Simulation summary

We ran PBEsol on BaSrCa$_{2}$P$_{2}$O in #107 and found that its elastic Debye temperature θ$_{D}$ is 362.4 K.
When Na$_{2}$ZnGeSe$_{4}$ in #7 is calculated with PET-MAD-S 1.6 (machine-learned potential), the elastic Debye temperature θ$_{D}$ is 166.8 K.
In experiments on Sn (I41/amd), the Debye temperature is 196 K (calorimetric). We ran PET-OMAD-S (machine-learned potential) on Sn in #63 and found that its elastic Debye temperature θ$_{D}$ is 161.0 K.
When HfAg$_{2}$ in #191 is calculated with PBEsol, the elastic Debye temperature θ$_{D}$ is 255.4 K.